Simulation summary

Formula  Symmetry  System  Method  Cost of the cheapest exchange of two atoms by a learned potential, in cells that it relaxed and DFT didn't [eV]  Height of the lowest other order in the smallest cells, or in any if it lies clearly below the crystal, by a learned potential, in cells that it relaxed and DFT didn't [meV per atom]
AgZnGaS3  Cm  pair: Ag Zn  a learned potential  0.51  5
Li3ZnAl2  I41/amd  pair: Al Zn  a learned potential  0.05  2